With G0W0@ωB97X-D3(BJ)//ωB97X-D3(BJ), we obtain for gaseous AsMe2Ph (name: dimethyl(phenyl)arsine) (remark: not checked against measurements) a binding energy of occupied level 15, counted from the highest, with levels of like energy grouped of 22.1 eV, a binding energy of occupied level 16, counted from the highest, with levels of like energy grouped of 22.8 eV, a binding energy of occupied level 17, counted from the highest, with levels of like energy grouped of 23.5 eV, a binding energy of occupied level 18, counted from the highest, with levels of like energy grouped of 23.7 eV and a binding energy of occupied level 19, counted from the highest, with levels of like energy grouped of 26.3 eV.